DFT results

When ZnSiO3 [Pbca, orthorhombic] is calculated with r2SCAN, the average second-order on-site IFC of Zn atoms is 172 N/m, the average second-order on-site IFC of Si atoms is 733 N/m and the average second-order on-site IFC of O atoms is 331 N/m.
When Mg(AsF6)2 [P-1, triclinic] is calculated with r²SCAN+rVV10, the average second-order on-site IFC of Mg atoms is 167 N/m, the average second-order on-site IFC of As atoms is 839 N/m and the average second-order on-site IFC of F atoms is 199 N/m.
When TcH3C2O2Cl2 [P-1, triclinic] is calculated with r²SCAN+rVV10, the average second-order on-site IFC of Tc atoms is 421 N/m, the average second-order on-site IFC of H atoms is 225 N/m, the average second-order on-site IFC of C atoms is 841 N/m, the average second-order on-site IFC of O atoms is 429 N/m and the average second-order on-site IFC of Cl atoms is 94 N/m.
We ran r2SCAN on BaNbSbO6 [P-31c, trigonal] and found that its average second-order on-site IFC of Ba atoms is 76 N/m, its average second-order on-site IFC of Nb atoms is 469 N/m, its average second-order on-site IFC of Sb atoms is 585 N/m and its average second-order on-site IFC of O atoms is 214 N/m.
We ran r2SCAN on CaY2ZrO6 [R3, rhombohedral] and found that its average second-order on-site IFC of Ca atoms is 150 N/m, its average second-order on-site IFC of Y atoms is 239 N/m, its average second-order on-site IFC of Zr atoms is 360 N/m and its average second-order on-site IFC of O atoms is 168 N/m.
We ran r2SCAN on Sr2CuZnO2Se2 [P3m1, trigonal] and found that its average second-order on-site IFC of Sr atoms is 109 N/m, its average second-order on-site IFC of Cu atoms is 98 N/m, its average second-order on-site IFC of Zn atoms is 126 N/m, its average second-order on-site IFC of O atoms is 140 N/m and its average second-order on-site IFC of Se atoms is 97 N/m.
We ran r2SCAN on chalcopyrite AgAlSe2 and found that its average second-order on-site IFC of Ag atoms is 45 N/m, its average second-order on-site IFC of Al atoms is 168 N/m and its average second-order on-site IFC of Se atoms is 136 N/m.
When CaFe2P2 [I4/mmm] is calculated with r2SCAN, the average second-order on-site IFC of Ca atoms is 57 N/m, the average second-order on-site IFC of Fe atoms is 194 N/m and the average second-order on-site IFC of P atoms is 160 N/m.